Simulation summary

Task: estimate the r2SCAN on HSE06 geometries result for Moᵢ in Si (charge +1, spin 1/2, about C3v symmetry, nucleus: Si with 4 Si at 2.35 to 2.46 Å and 1 Mo at 2.72 Å, 2.72 Å from the atom with the most spin, mean of 3 alike) (remark: sensitive to the k-mesh).
Answer: atomic spin population (Voronoi partitioning) 0.059 electrons